{"compound": "ilmenite-type LiNbO3", "system": "under +3% shear between [1-100] and [11-20]", "method": "HSE06", "lowest optical phonon frequency at Γ (imaginary shown as negative) [1/cm]": 145.8}
{"compound": "MgRh2Al", "space_group": "Fm-3m", "method": "r2SCAN", "stiffness matrix element C44 [GPa]": 99.85, "Poisson's ratio from the Hill-averaged bulk and shear moduli": 0.259, "isotropic aggregate V_P [km s⁻¹]": 6.302, "speed of sound (shear waves, polycrystal) [km s⁻¹]": 3.593, "Debye characteristic temperature from elastic data [K]": 496.0}
{"compound": "CuPt-type InAlP2", "system": "P = 3 GPa", "method": "PBEsol on HSE06 bands with spin–orbit coupling", "μ_n (directional avg., T = 300 K) [cm² V⁻¹ s⁻¹]": 334.6, "μ_n (⊥ c, T = 300 K) [cm² V⁻¹ s⁻¹]": 308.3, "mobility of electrons parallel to the c axis at T = 300 K [cm² V⁻¹ s⁻¹]": 387.0, "direction-averaged hole drift mobility at 300 K [cm² V⁻¹ s⁻¹]": 194.3, "basal-plane hole mobility at 300 K [cm² V⁻¹ s⁻¹]": 257.2, "measured": "Al0.5In0.5P (alloy, F-43m): electron mobility 400 cm²/(V s) (1e+17 carriers per cm³, 300 K, n-type, Se-doped)"}
{"compound": "CaCdF4", "space_group": "P4/mmm, no. 123", "system": "superlattice, 1/1 stacking", "method": "HSE06+BSE", "E_B of the lowest-lying direct exciton [eV]": 1.169, "refractive index at 589 nm including excitonic effects": 1.630}